Simulation summary

formula	space group	system	functional	remark	result
WSeS	P-3m1	V on W's site, in the growth that favours it most	r²SCAN+rVV10 with HSE06 band edges	-	formation energy at the VBM for charge state 0 0.47 eV; formation energy at the VBM for charge state -1 0.56 eV
Sr2ZrO4 (strontium zirconium oxide)	Pbam	Cl(O) center, 4g position, fractional coordinates 0.21, 0.05, 0, growth environment where the defect forms most readily	r²SCAN with HSE06 band edges	further charges may be stable	formation energy at the VBM for charge state +1 -2.80 eV; formation energy at the VBM for charge state 0 1.72 eV
Lu4Zr3O12 (lutetium zirconium oxide)	P1	Zr(Lu) center, at (0.09, 0.55, 0.25), Wyckoff 1a	HSE06	-	(+/0) charge transition level above the VBM 5.11 eV; (+/0) charge transition level below the CBM 0.84 eV
Sc4Se3S2	C2/m	(001) surface, ending in S over Sc	r²SCAN	-	vacuum work function 3.91 eV